RPBE on r2SCAN geometries predicts that dissolved Ni in MoN (Pnma) (rich limits set by the pure elements or spontaneous vacancies, ignoring other compounds) (remark: the same calculation in r2SCAN missed its lab check; the perfect host can distort, which makes this less sure; this route is in doubt) has an activation energy for Mo-vacancy-mediated diffusion at equilibrium under Mo-rich conditions, referenced to the most stable site of 2.39 eV and an activation energy for Mo-vacancy-mediated diffusion at equilibrium under N-rich conditions, referenced to the most stable site of 1.95 eV.